DFT results

With r2SCAN, we obtain for the carbon–lithium complex (C_O–Li_i) in m-hafnium(IV) oxide (remark: at or just beyond a band edge in HSE06) an ε(-1/-3) − E_v of 5.02 eV.

Calculations on a missing silver atom (V_Ag) in orthorhombic silver gallium disulfide (AgGaS2) in No. 33 with HSE06 yield an ε(0/-1) − E_v of 0.12 eV and an E_c − ε(0/-1) of 2.26 eV.

With DD-RSH-CAM, we obtain for C on N's site in ThNF in R-3m an ε(+1/0) − E_v of 0.78 eV, an E_c − ε(+1/0) of 3.15 eV, an ε(0/-1) − E_v of 1.19 eV and an E_c − ε(0/-1) of 2.75 eV.

Calculations on the silicon–vacancy complex (Si_Al–V_Al) in sapphire (aluminum(III) oxide) with PBE0 (remark: Si_Al–v_Al(+3) can rearrange into a lower defect; the host may rearrange around Si_Al–v_Al(+3); Si_Al–v_Al(+2) can rearrange into a lower defect; the host may rearrange around Si_Al–v_Al(+2); Si_Al–v_Al can rearrange into a lower defect) yield an ε(+3/+2) − E_v of 0.58 eV.